monoclinic GaInN$_{3}$Sc [No. 9], neutral In vacancy (V$_{In}$), 36-site supercell, all Δμ = 0 relative to the elemental phases / HSE06 / formation energy: 6.3 eV
tetragonal ordered Al$_{2}$Sn$_{0.5}$Si$_{0.5}$Se [No. 82] / HSE03 / calculated energy band gap: 1.3 eV